Computed values

[r2SCAN] amorphous-phase InGaZnO4, Ga atom (bonded to 4 O; 2.70 Å from the defect) at an O vacancy (charge +2; the missing O was bonded to 1 In, 1 Ga and 1 Zn; nearest metals Zn at 2.3 Å, In at 2.6 Å, Ga at 2.7 Å, Zn at 3.2 Å and In at 3.4 Å) (remark: such values missed their lab check; a learned potential made the glass): quadrupole coupling C_Q of ⁷¹Ga = 15.2 MHz, field-gradient asymmetry η = 0.50